crystal  space group  case  functional  remark  result
GaP  -  Tc substitutional on Ga, charge -1, spin 1/2, about C3v symmetry, nucleus: Ga with 4 P at 2.34 to 2.37 Å, 3.93 Å from the atom with the most spin, mean of 3 alike  PBEsol on HSE06 geometries  -  net spin on the atom (in its Voronoi cell) 0.036 electrons
the gas-phase reaction RuCp2 + Si(OCH3)(OSiH3)3 → Ru(CH3O)Cp + Si(OSiH3)3(cyclo[CHCHCHCHCH])  -  second reactant: a molecular model of a methoxy group; surface modeled: silica  transition-state theory with Eckart tunneling on ωB97M-V//ωB97X-D3(BJ)  not checked against measurements; another of the model's groups binds in the highest saddle, which may lie too low; a lower saddle may exist  log10 of the rate constant in cm³ molecule⁻¹ s⁻¹ (100 °C, high-pressure limit) -59.9; log10 of the rate constant in cm³ molecule⁻¹ s⁻¹ (200 °C, high-pressure limit) -50.8; log10 of the rate constant in cm³ molecule⁻¹ s⁻¹ (300 °C, high-pressure limit) -44.8; log10 of the rate constant in cm³ molecule⁻¹ s⁻¹ (400 °C, high-pressure limit) -40.6
amorphous In-Ga-Zn-O (In:Ga:Zn = 1:3:6)  -  O atom (bonded to 1 Ga and 3 Zn; 2.75 Å from the defect) at interstitial H (charge +1; as a hydroxyl; nearest metals Zn at 2.4 Å, Zn at 2.4 Å, Zn at 2.5 Å, In at 2.8 Å and Ga at 2.8 Å)  r²SCAN  such values missed their lab check; a learned potential made the glass; includes a lasting rearrangement of the glass  quadrupole coupling C_Q of ¹⁷O -1.93 MHz; field-gradient asymmetry η 0.44
pristine monoclinic HfO$_2$($\bar{1}$11)  -  C atom (bonded to 3 H and C) of intact adsorbed Pt(MeCp)Me3, coverage 0.76 per nm²  r2SCAN+rVV10  -  bond length C-H 1.09 Å; bond length C-C 1.49 Å; height above the adsorbate-free surface's top heavy atom 3.1 Å
amorphous In-Ga-Zn-O (In:Ga:Zn = 5:1:6)  -  O atom (bonded to 2 In and 2 Zn at 1.93 to 2.24 Å), defect-free, quenched sample 6  HSE06 on r2SCAN geometries  such values missed their lab check; a learned potential made the glass  quadrupole coupling C_Q of ¹⁷O -2.14 MHz
amorphous gallium zinc oxide with an atomic Ga:Zn ratio of 1:5  -  O atom (bonded to 2 Ga and 1 Zn at 1.84 to 2.08 Å), defect-free, quenched sample 4  r²SCAN  such values missed their lab check; a learned potential made the glass  quadrupole coupling C_Q of ¹⁷O -3.52 MHz; field-gradient asymmetry η 0.59
low quartz (silica)  -  B-S pair (B$_{\mathrm{Si}}$–S$_{\mathrm{O}}$), charge +2, spin 1/2, about C1 symmetry  PBEsol on HSE06 geometries  -  net spin on all the B atoms 0.00 electrons; net spin on all the O atoms 0.32 electrons; net spin on all the S atoms 0.67 electrons; net spin on all the Si atoms 0.01 electrons
the reaction Ni(CH3CH(CH2)NC(CH3)NCH(CH3)CH3)* → Ni* + CH3CH(CH2)NC(CH3)NCH(CH3)CH3* on Ni/Si-terminated NiSi(010) (axes b < a < c)  -  -  RPBE//rev-vdW-DF2  this method puts whole depositions too far uphill; may include a sideways shift of the top layer, which this method favours  reaction energy (each species adsorbed separately) -0.19 eV
AlN (aluminum nitride)  -  O-Ti pair (O$_{\mathrm{N}}$–Ti$_{\mathrm{Al}}$), charge 0, spin 1, about Cs symmetry, nucleus: Al with 4 N at 1.85 to 1.90 Å, 3.19 Å from the atom with the most spin  PBEsol on HSE06 geometries  the isotropic part lacks core polarization  isotropic ²⁷Al hyperfine coupling a 5.10 MHz; axial ²⁷Al hyperfine coupling b (A∥ = a + 2b) -0.46 MHz
single F-for-O substitution in amorphous-phase Ga$_2$O$_3$  -  at an O site originally bonded to Ga at 1.79 Å, Ga at 1.86 Å, Ga at 1.98 Å  HSE06 (relaxed in HSE06)  a learned potential made the glass; not checked against measurements; one site in one model  Fermi level, counted upwards from the conduction band minimum, at which the ion takes two electrons and parts into a neutral O vacancy and a distant ion (charge +1) -0.45 eV
TaN  Fm-3m  free-standing 0.42 nm diameter [110] nanowire, 4 atoms per repeat, as Ta2N2, 300 K, current along the wire  PBEsol on rescaled r2SCAN geometries  not checked against measurements; another spin state competes  ballistic conductance (Fermi level shifted by -0.2 eV) 2.84 G₀; ballistic conductance (Fermi level shifted by -0.1 eV) 1.85 G₀; ballistic conductance (Fermi level shifted by +0.1 eV) 2.96 G₀; ballistic conductance (Fermi level shifted by +0.2 eV) 3.87 G₀
bare Ir(111)  -  O atom (in C2CoNO3; bonded to C; O-C 1.14 Å) of reacted Co(CO)3(NO) (split into C2CoNO3 (on Ir) and CO (on Ir)), coverage 0.98 per nm²  r2SCAN ΔSCF on r2SCAN+rVV10 geometries  its lab check passed, but had no case like this; other products may be lower; a charge-transfer final state, so the main line may lie higher  core-level O 1s binding energy (from the Fermi level, calibrated to one measured line) 532.17 eV